Compound	Case	Theory	Remark	Shortest nonbonded distance from adsorbate O to surface Ti [Å]	Largest change in O-H bond length on adsorption [Å]
acetylacetone (enol) adsorbed on TiN(111), with a full layer of F in the places of the next N	molecular adsorbate, areal density 1.08 nm⁻²	r2SCAN+rVV10	an idealized termination	3.69	-0.010